Computed values

With DFT (r2SCAN), we obtain for the (111) face of K₂Na₄Be₂O₅ (P4₂/mnm, #136) a surface energy of 0.66 J/m2.